Simulation summary

Crystal  System  Theory  Remark  In 3d5/2 binding energy (referenced to the vacuum level of the adsorbate-free surface, calibrated to one measured line) [eV]
hydroxylated bixbyite In2O3(111) surface with 3.4 bridging OH groups per nm²  surface In atom (bonded to 5 O, and to O of the adsorbate; 1.4 Å below the adsorbate-free surface's top heavy atom; one of 2 alike) beside the adsorbed product of the step OH* + EtOH → OEt* + H2O, surface coverage 0.56 nm⁻²  HSE06 ΔSCF on r2SCAN+rVV10 geometries  its calibration, in a metal, may not carry over; the product may have lower forms  448.45